First-principles data

Crystal  Space group  Theory  Maximum local moment m$_{max}$ [Bohr magnetons]  Magnetisation μ$_{0M}$ [T]
Li$_5$Fe$_4$CoAs$_5$  P4/n  r²SCAN  2.82  0.00